First-principles data

- unpassivated (010) face of β-Ga2O3, ordered monolayer of the amine C6H7N (R-NH2 → RNH2*, R = phenyl), coverage 1.46 molecules nm⁻², 1 per surface cell: r2SCAN+rVV10 on rev-vdW-DF2 geometries (remark: not checked against measurements; the uncoated surface has a lower, rebuilt form) reaction energy per molecule relative to the uncoated surface and gas-phase molecules (negative = favorable) -2.11 eV
- hydroxylated anatase TiO2(001) slab with 4.7 terminally bound OH per nm² of surface, F atom (bonded to Ti of the surface) of intact adsorbed ClF3, areal coverage of 0.78 per square nanometer: r2SCAN+rVV10 (remark: the real surface's full reconstruction is left out; partly dissociated, with a bond stretched by over 18%) r(F_ads–Ti_surf) 1.92 Å, z coordinate relative to the highest non-hydrogen atom of the slab without adsorbate 0.3 Å
- polar Pca2_1 HfO2(111) slab between the (0001) faces of two ruthenium electrodes shorted together, 6 cation planes thick, hcp Ru strained to fit the film, abrupt single-domain model, polarization counted from cubic fluorite, with 1 O removed for each outermost cation at its top interface, polarized away from the top interface, planes counted from the interface that the polarization points away from: r2SCAN+rVV10 (remark: not checked against measurements) average cation Bader charge in cation layer 1 2.12 e, average cation Bader charge in cation layer 2 2.65 e, average cation Bader charge in cation layer 3 2.66 e, average cation Bader charge in cation layer 4 2.66 e, average cation Bader charge in cation layer 5 2.66 e, average cation Bader charge in cation layer 6 2.51 e
- bare hexagonal La2O3(0001) surface, surface O atom (bonded to H and 3 La; donating an H bond to Br; 0.4 Å above the adsorbate-free surface's top heavy atom) beside reacted HBr (split into Br (on La) and H (on O)), areal coverage of 0.83 per square nanometer: r2SCAN ΔSCF on r2SCAN+rVV10 geometries (remark: its lab check passed, but had no case like this; the substrate's O line converged slowly; other products may be lower) initial-state contribution to the O 1s core-level shift relative to the substrate peak 1.25 eV
- clean Ir(111) surface, band of the skeletal bend at N bonded to two C and two Ir (mixed with the antisymmetric Ir-N stretch of N bonded to two C and two Ir; skeletal bend at Ir bonded to 9 Ir and N; the 2nd highest in wavenumber of 3 such; one mode per cell) at the reacting site before the step NMe2* + H* → HNMe2 (earlier: HNMe2 dissociates at a bond to H), slab model with a cell area of 1.0 nm²: rev-vdW-DF2 (remark: such values missed their lab check in r2SCAN+rVV10) harmonic frequency ω 435 cm⁻¹
- Al (Fm-3m), Ru-O pair (Ru on Al's site and interstitial O), 108-site supercell, 4.35 Å apart, sharing 1 host neighbour, O beside 4 Al: RPBE on rescaled r2SCAN geometries (remark: not checked against measurements; may not be converged with the k-mesh) pair binding energy (positive when binding is favorable) -0.012 eV
- w-AlN, Ti at an interstitial site (Ti(i)), 300 K, defect conc. 1E20/cm3, q = +2, 2 unpaired e⁻, relaxation-time approx., excl. free-carrier scattering: r2SCAN + T-matrix and Boltzmann transport (remark: this method missed its lab check on dopants that give free carriers; the defect's scattering is probably a little low; leaves out scattering by the defect's spin or reorientation) phonon frequency at 50% thermal conductivity accumulation 3.1 THz, mean free path below which phonons carry 50% of the heat 710 nm
- InCl2⁻ formation through loss of neutral SiCl3 in DEA to gaseous In(SiCl3)Cl2: CCSD(T)//ωB97X-D3(BJ) (remark: not checked against measurements) Eth (thermochemical, 0 K) -0.80 eV